Compound; Space group; Case; Theory; Remark; Result
Sn2STe; Pm; +1.5% biaxial strain in the (010) plane; DFT (PBE); doubtful: the gap is so narrow that the bands may be crossed or inverted; calculated band gap 0.13 eV
K3NaCu4Mo4N8; I-4m2; under 4.5 GPa; DFT (PBE); -; volume 15.5 Å³ per atom
TaNbAsP; Imm2; biaxial ε∥ = -3.6%, (010) plane; DFT (PBEsol); -; "density of states within about 0.2 eV of the Fermi level 0.139 states/eV per atom; energy relative to the unstrained cell 39.98 meV/atom; mean in-plane stress, positive in tension -11.02 GPa"
NaAgCl2; P4/mmm; -; DFT (PBEsol); -; static dielectric constant 9.6